Within LAK on r²SCAN geometries, an O atom (bonded to 3 Ga; to 4 Ga without the defect; 2.21 Å from the defect) at an O vacancy (charge +2; the missing O was bonded to 3 Ga and 1 Zn; nearest metals Ga at 2.1 Å, Zn at 2.3 Å, Ga at 2.4 Å, Ga at 2.4 Å and Ga at 3.1 Å) in low-density amorphous InGaZnO4 (5.53 g/cm³) (remark: such values missed their lab check; a learned potential made the glass) is found to have a quadrupole coupling C_Q of ¹⁷O of 4.78 MHz.